Simulation summary

Task: estimate the r2SCAN+D4 result for the (010) surface of CsNC [Amm2] (17.2 Å film).
Answer: surface energy γ 0.19 J/m2

Task: estimate the LDA result for a (001) slab of rocksalt cesium bromide (10.8 Å slab).
Answer: surface energy γ 0.15 J/m2

Q: What does PBEsol give for a (010) slab of ordered Ge0.5Si0.5O2 [P21/c, monoclinic] (4.3 Å slab)?
A: The surface energy γ is 1.09 J/m2.

Q: What does PBE give for a (001) slab of sodium hexafluorophosphate (NaPF6) [Fm-3m, cubic] (11.7 Å slab) (remark: doubtful: it includes the strain energy of another functional's geometry)?
A: The surface energy γ is 0.21 J/m2.

Q: What does PBE give for a (010) slab of Al3As2P [Imm2, orthorhombic] (6.0 Å slab)?
A: The surface energy γ is 0.78 J/m2.

Q: What does PET-MAD-S 1.6 (machine-learned potential) give for a (0001) slab of rhombohedral indium oxide (7.4 Å slab)?
A: The surface energy γ is 1.32 J/m2.

Q: What does SevenNet-l3i5 (machine-learned potential) give for a (100) slab of Ag2KSbTe4 [I-42m, tetragonal] (11.0 Å slab)?
A: The surface energy γ is 0.08 J/m2.

Task: estimate the PBEsol result for a (11-20) slab of AgCuI2 [P3m1, trigonal] (4.3 Å slab).
Answer: surface energy γ 0.12 J/m2

Task: estimate the LDA result for the (11-20) surface of CuPt-ordered InGaSb2 [R3m] (6.6 Å film).
Answer: surface energy γ 0.58 J/m2

Task: estimate the PBE result for a (001) slab of rocksalt potassium iodide (10.8 Å slab).
Answer: surface energy γ 0.08 J/m2
As measured, it has a surface energy of 0.139 J/m² ((001) face, extrapolated to 0 K, cleavage or contact angle).

Task: estimate the PBE+D3 result for a (11-20) slab of ordered ZnSe0.5Te0.5 [P3m1, trigonal] (6.2 Å slab) (remark: doubtful: it includes the strain energy of another functional's geometry).
Answer: surface energy γ 0.42 J/m2

Q: What does vdW-DF-cx give for a (110) slab of rocksalt tantalum carbide (7.9 Å slab) (remark: doubtful: it includes the strain energy of another functional's geometry)?
A: The surface energy γ is 3.88 J/m2.
In the lab, TaC (phase not stated) shows a mean surface energy of 1.29 J/m² (1373 K).

Q: What does PBE give for a (11-20) slab of MgPbSSe [R3m, rhombohedral] (6.1 Å slab)?
A: The surface energy γ is 0.52 J/m2.

Task: estimate the PBEsol result for a (11-20) slab of Co2NiSi6 [P-3m1, trigonal] (3.8 Å slab).
Answer: surface energy γ 1.79 J/m2

Q: What does PBEsol give for a (10-10) slab of wurtzite gallium antimonide [P63mc, hexagonal] (7.5 Å slab)?
A: The surface energy γ is 0.47 J/m2.

Q: What does PBE give for a (100) slab of orthorhombic platinum silicide (11.3 Å slab)?
A: The surface energy γ is 1.45 J/m2.

Q: What does revPBE give for the (111) surface of Ni [Fm-3m] (9.9 Å film) (remark: doubtful: it includes the strain energy of another functional's geometry)?
A: The surface energy γ is 1.67 J/m2.
As measured, Ni (Fm-3m) has a mean surface energy of 1.73 J/m².

Task: estimate the PBEsol result for a (100) slab of ordered Hf0.5Ti0.5O2 [C2/m, monoclinic] (10.1 Å slab).
Answer: surface energy γ 1.05 J/m2

Task: estimate the PBEsol result for the (010) surface of MoMn [Cmmm] (8.5 Å film).
Answer: surface energy γ 2.88 J/m2

Q: What does PBEsol give for the (001) surface of PdNiGeSi [P21] (16.7 Å film) (remark: doubtful: the cells may differ in a second way, such as a distortion that only some of them made, so their differences needn't come from the stated change)?
A: The surface energy γ is 1.10 J/m2.

Q: What does PBEsol give for a (100) slab of MoNi4Re [C2/m, monoclinic] (15.3 Å slab) (remark: doubtful: it includes the strain energy of another functional's geometry)?
A: The surface energy γ is 3.24 J/m2.

Task: estimate the MACE-MPA-0 (machine-learned potential) result for a (110) slab of C2Cr2TiW [P4mm, tetragonal] (8.5 Å slab).
Answer: surface energy γ 2.30 J/m2

Q: What does PBE give for a (11-20) slab of 9R-zinc sulfide (5.6 Å slab)?
A: The surface energy γ is 0.49 J/m2.

Task: estimate the PET-MAD-S 1.6 (machine-learned potential) result for a (010) slab of Al6AsP4Sb [Cm, monoclinic] (6.0 Å slab).
Answer: surface energy γ 1.00 J/m2

Task: estimate the PBEsol result for a (100) slab of AgCuZr4 [C2/m, monoclinic] (17.1 Å slab).
Answer: surface energy γ 2.32 J/m2

Task: estimate the revPBE result for a (100) slab of tetragonal zirconia (5.4 Å slab) (remark: doubtful: it includes the strain energy of another functional's geometry).
Answer: surface energy γ 1.41 J/m2
As measured, ZrO2 (tetragonal, P42/nmc) has a mean surface energy of 0.9 J/m² (nanostructure, surface enthalpy, nanocrystalline samples, area from XRD crystallite size, oxide melt solution calorimetry).

Q: What does r2SCAN give for a (110) slab of zincblende aluminum phosphide [F-43m, cubic] (9.7 Å slab)?
A: The surface energy γ is 1.04 J/m2.

Task: estimate the MACE-MPA-0 (machine-learned potential) result for a (100) slab of AgCu2Ni [I-4m2, tetragonal] (5.5 Å slab).
Answer: surface energy γ 1.24 J/m2

Q: What does r2SCAN give for the (010) surface of Hg2ZnTe3 [Imm2] (13.8 Å film)?
A: The surface energy γ is 0.16 J/m2.

Task: estimate the r2SCAN result for a (100) slab of yttrium tetraboride (YB4) [P4/mbm, tetragonal] (14.2 Å slab) (remark: doubtful: it includes the strain energy of another functional's geometry).
Answer: surface energy γ 2.61 J/m2

Task: estimate the MACE-MPA-0 (machine-learned potential) result for a (010) slab of titanium dioxide (TiO2) [Pnma, orthorhombic] (3.7 Å slab) (remark: doubtful).
Answer: surface energy γ 0.33 J/m2
Experimentally, TiO2 (rutile, P42/mnm) has a mean surface energy of 2.2 J/m² (surface enthalpy).

Task: estimate the PBE result for a (0001) slab of rhodium(III) oxide (Rh2O3) [R-3c, rhombohedral] (4.6 Å slab) (remark: doubtful: it includes the strain energy of another functional's geometry).
Answer: surface energy γ 1.11 J/m2